## trigonal ordered In0.5Al0.5N (#156)
PBEsol+D3(BJ) results
harmonic mean of the directional hole effective masses: 0.400 m_e

## rutile SnO2 (P42/mnm), -1.5% biaxial strain in the (001) plane
AM05 results
harmonic mean of the directional hole effective masses: 1.374 m_e
strain energy: 5.034 meV atom⁻¹
mean in-plane stress σ∥ (positive = tensile): -4.496 GPa

## Na3As-type Na3Sb
DFT (PBE) results
harmonic mean of the directional hole effective masses: 0.165 m_e

## tetragonal B2NP (#122), (110) plane strained biaxially by +1.5%, remaining dimensions unchanged
GLLB-SC results
harmonic mean of the directional hole effective masses: 0.936 m_e

## stishovite (SiO2) (#136)
DFT (PBE) results
harmonic mean of the directional hole effective masses: 1.281 m_e

## rhombohedral B2AsSb (#160), [0001] axis strained uniaxially by +1.5%
PBE+D3 results
harmonic mean of the directional hole effective masses: 0.229 m_e

## wurtzite CdTe (P63mc)
DFT (PBEsol) results
harmonic mean of the directional hole effective masses: 0.164 m_e
measured: CdTe (zincblende, F-43m): hole mass 0.66 m_e

## tetragonal MgZn2O3 (#119)
PBE+U results
harmonic mean of the directional hole effective masses: 0.717 m_e